First-principles data

Compound & Symmetry & System & Method & Result \\
\hline
Co3Ni5 & Pmm2, no. 25 & - & r2SCAN & density of states N(E) averaged over approximately EF ± 0.2 eV 1.096 states/eV per atom; near-EF spin polarization -75.23 %; largest on-site spin moment 1.978 Bohr magnetons \\
MnCo2Tl3 & P4/mmm, no. 123 & - & HSE06 & theoretical band gap 0.0 eV \\
Hf2Ti2Al3 & P6/mmm, no. 191 & ε = +3% along [1-100], all other strain components zero & AM05 & density of states N(E) averaged over approximately EF ± 0.2 eV 0.508 states/eV per atom \\
Ge4RuP4 & P1, no. 1 & - & HSE06 & theoretical direct gap Eg,dir 2.035 eV \\
YGaCl6 & R-3, no. 148 & - & HSE06 & volume per atom 25 Å³/atom \\
Al8Ge & I4/mmm & - & r2SCAN & unit-cell parameter a 8.618 Å; c lattice constant 3.912 Å; density ρ 3.297 g/cc; mean nearest-neighbor separation 2.797 Å \\
Pd5ZnSb & P4/mmm, no. 123 & - & r2SCAN & E_f -0.4 eV/atom \\
LuVF6 & Fm-3m, no. 225 & - & PBEsol & volume per atom 17 Å³/atom \\
Cs2InBiBr6 & Fm-3m, no. 225 & - & PBEsol & volume per atom 40 Å³/atom \\
Ta2MoSi2C5 & P3m1, no. 156 & P3m1 configuration, 43% heteroatomic pairs & PET-OMAD-S (machine-learned potential) & volume per atom 12 Å³/atom \\
Ba3MnSb2O6 & P-3m1, no. 164 & external pressure of 9 GPa & PBEsol & density of states N(E) averaged over approximately EF ± 0.4 eV 0.187 states/eV per atom; near-EF spin polarization 37.30 %; largest on-site spin moment 3.741 Bohr magnetons \\
CoNi5Si6 & Pmm2, no. 25 & - & PET-OMat-S (machine-learned potential) & E_f -0.5 eV/atom \\